Computed values

[DFT (r2SCAN)] CaRuO4 (space group #13) (remark: without scattering by spins): aa component of the lattice thermal conductivity tensor at 300 K (BTE with r2SCAN force constants) = 3.62 W/m-K, BTE-calculated b-direction phonon thermal conductivity κ_ph at 300 K in r2SCAN = 2.95 W/m-K, c-axis lattice thermal conductivity at 300 K from the Boltzmann transport equation with r2SCAN = 4.62 W/m-K, κ_L (avg., isotopically pure, 300 K, r2SCAN-BTE) = 3.77 W/m-K, κ_L along the highest-κ direction at 300 K (r2SCAN, BTE) = 4.70 W/m-K